When a Zn atom (neighbours O at 2.01, 2.07 and 2.11 Å; H at 1.70 Å; nearest metal Zn at 2.61 Å; 1.7 Å from the defect) at an O vacancy holding one H (charge 0; as H on metal; the missing O was bonded to 4 Zn; nearest metals Zn at 1.7 Å, Zn at 2.1 Å, Zn at 2.2 Å, Zn at 2.7 Å and Ga at 3.2 Å) in a-Ga-Zn-O (cation ratio Ga:Zn = 1:5) is calculated with HSE06 on r2SCAN geometries (remark: not checked against measurements; a learned potential made the glass; it may ionize in a larger cell; the isotropic part lacks core polarization; this form is never the stable one in HSE06), the isotropic ⁶⁷Zn hyperfine coupling is 122 MHz, the principal ⁶⁷Zn hyperfine value (smallest in size) is 115 MHz, the principal ⁶⁷Zn hyperfine value (middle in size) is 117 MHz and the principal ⁶⁷Zn hyperfine value (largest in size) is 134 MHz.
We ran r2SCAN+rVV10 on an SnS-type monolayer of SnTe (relaxed from a polar start) (remark: not checked against measurements) and found that its shortest Sn-Te distance (Sn with 5 neighbors) is 2.90 Å and its longest Sn-Te distance (Sn with 5 neighbors) is 3.38 Å.
We ran a collision-limit estimate on r2SCAN-D4//PBE0-D3(BJ) on the gas-phase reaction Ti(OMe)4(NH3) → Ti(OMe)4 + NH3 (remark: not checked against measurements) and found that its log10 of an upper bound on the high-pressure rate constant in s⁻¹ (200 °C) is 12.3 and its log10 of an upper bound on the high-pressure rate constant in s⁻¹ (300 °C) is 13.1.
When the reaction BH3(g) → BH2* + H* (dissociative adsorption) at the two atoms of one dimer (bare Si and bare Si) on otherwise H-covered Si(001)-2×1 (2.36 nm² cell) is calculated with RPBE//r2SCAN+rVV10 (remark: not checked against measurements), the reaction energy (from the separated reactants to the product) is -1.78 eV.
We ran LC-ωPBE-D3(BJ)/SMD//B3LYP-D4 with no outer waters on the aqueous conversion of [Co(C2H4NO2)2(H2O)2] (octahedral, quartet, ligand bound by 2 amine N and 2 carboxyl O) to [Co(C2H4NO2)2(H2O)] (trigonal bipyramidal, quartet, ligand bound by 2 amine N and 2 carboxyl O) (balanced by liquid water; ligand, in any protonation state: glycinate) (remark: not checked against measurements) and found that its standard Gibbs energy change at 25 °C is 0.6 kJ/mol.
When a B substitutional on O (BO) in hafnon (hafnium orthosilicate) (optimal growth conditions for doping, B at -0.15 eV and O at -4.37 eV on a chemical-potential scale where the pure elements are 0) is calculated with r2SCAN with HSE06 band edges (remark: not checked against measurements), the formation energy with Fermi level at valence band top (charge -3) is 21.22 eV and the formation energy with Fermi level in mid gap is 4.53 eV.
When gaseous ZnEt(nBu) (name: butyl(ethyl)zinc) is calculated with PBE0-D3(BJ)//ωB97X-D3(BJ) (remark: not checked against measurements), the adiabatic ionization energy is 7.80 eV.
When single Ta atom on free-standing ML 1H-MoS2 with an in-plane S divacancy, both vacancies in the top face at adjacent sites (in its adsorbed configuration, reached from the upper face) is calculated with r2SCAN+rVV10, the Bader charge of Ta is 1.00 e, the Hirshfeld moment of Ta is 0.10 μB, the net spin moment is 1 μB, the shortest Ta-Mo distance is 2.48 Å and the shortest Ta-S distance is 2.54 Å.
We ran rev-vdW-DF2 on CH3NH2* on Ru(10-11) (remark: this method missed its lab check on binding energies) and found that its harmonic free energy of adsorption at 10 Pa (200 °C) is -0.19 eV, its harmonic free energy of adsorption at 10 Pa (300 °C) is 0.05 eV and its harmonic free energy of adsorption at 10 Pa (400 °C) is 0.29 eV.
When a free-standing (112) film of 8 cation layers cut from tetragonal (P42/nmc) HfO2 (indexed on a 3.6 × 3.6 × 5.2 Å cell, at -1.5% biaxial strain, bare) is calculated with PBEsol on r2SCAN+rVV10 geometries (remark: not checked against measurements), the energy of the equally strained crystal that it was cut from relative to the bulk monoclinic (P21/c) phase without strain is 149.5 meV per cation.
We ran r²SCAN on monoclinic ZrO2 (P21/c) alloyed with Ti at 6.25% of the metal sites (ε_xx = ε_yy = -2% referred to the polar phase's (111) plane, this phase's own lowest-energy orientation, one SQS realization, Zr30Ti2O64) (remark: not checked against measurements; the monoclinic phase is strongly distorted) and found that its shortest edge of the pseudocubic cell is 5.063 Å, its middle edge of the pseudocubic cell is 5.168 Å and its longest edge of the pseudocubic cell is 5.379 Å.
We ran transition-state theory on HSE06-D3(BJ)//r2SCAN+rVV10 on the reaction Mo(C6H6)2 → Mo(C6H6)* + C6H6 on amorphous Si3N4 with 4.3 NH2 and 4.3 NH per nm² (1.16 nm² cell, gas at 10 Pa) (remark: r2SCAN+rVV10 missed its lab check on sticking probabilities; a lower path may exist; a structure isn't fully relaxed; its edge-sharing tetrahedra may be unusually reactive; one patch of a glass that a learned potential made; the saddle may be that of another motion; the slab has a lower form) and found that its log10 of the reaction probability per collision (250 °C) is -15.6.